DFT results

We ran r2SCAN+SOC on CB electrons in Sr3Al2WO9 (space group P-3m1) and found that its S (900 K, doping 1e+18 cm⁻³) is -798 μV/K, its S (900 K, doping 1e+19 cm⁻³) is -599 μV/K, its S (900 K, doping 1e+20 cm⁻³) is -403 μV/K and its S (900 K, doping 1e+21 cm⁻³) is -214 μV/K.